Na6ICl5 (C2/m) by HSE06 hybrid DFT => calculated minimum vertical gap between the valence and conduction bands 5.55 eV, calculated band gap with SOC 5.33 eV, calculated direct gap E_g,dir with spin-orbit coupling included 5.33 eV
HgZnSe2 (P-4m2) by HSE06 hybrid DFT => calculated minimum vertical gap between the valence and conduction bands 0.91 eV, calculated band gap with SOC 0.78 eV, calculated direct gap E_g,dir with spin-orbit coupling included 0.78 eV
CsAg2CrCl8 (P-1) by HSE06 hybrid DFT => calculated minimum vertical gap between the valence and conduction bands 1.45 eV
Na2CaHgSb2 (Pmc2_1) by HSE06 hybrid DFT => calculated minimum vertical gap between the valence and conduction bands 0.46 eV, calculated band gap with SOC 0.28 eV, calculated direct gap E_g,dir with spin-orbit coupling included 0.28 eV
Cs2GeVF6 (Fm-3m) by HSE06 hybrid DFT => calculated minimum vertical gap between the valence and conduction bands 3.47 eV
Mn2SeBr2 (R-3m) by HSE06 hybrid DFT => calculated minimum vertical gap between the valence and conduction bands 3.87 eV
Rb2CeTe3 (C2/m) by r²SCAN+rVV10 => calculated minimum vertical gap between the valence and conduction bands 0.91 eV, calculated band gap with SOC 0.74 eV
Gd3TaO7 (P-1) by HSE06 hybrid DFT => calculated minimum vertical gap between the valence and conduction bands 5.09 eV, calculated band gap with SOC 4.99 eV
Na2LiNpI6 (R3) by HSE06 hybrid DFT => calculated minimum vertical gap between the valence and conduction bands 3.52 eV
Pb3TiO5 (P2_1) by HSE06 hybrid DFT => calculated minimum vertical gap between the valence and conduction bands 3.81 eV, calculated band gap with SOC 3.39 eV, calculated direct gap E_g,dir with spin-orbit coupling included 3.61 eV
K6O(AsO4)Cl (F-43m) by HSE06 hybrid DFT => calculated minimum vertical gap between the valence and conduction bands 3.07 eV, calculated band gap with SOC 3.03 eV
Cs2Pb2Te2Se (C2/m) by HSE06 hybrid DFT => calculated minimum vertical gap between the valence and conduction bands 1.49 eV, calculated band gap with SOC 0.76 eV, calculated direct gap E_g,dir with spin-orbit coupling included 1.14 eV